{"compound": "Rb2HfCl4Br2", "space_group": "I4/m", "method": "TM", "volume [Å³ per atom]": 29.4}
{"compound": "Y2Ni2Te", "space_group": "P-6m2", "system": "+2% biaxial strain in the (0001) plane", "method": "DFT-HSE06", "volume [Å³ per atom]": 22.8}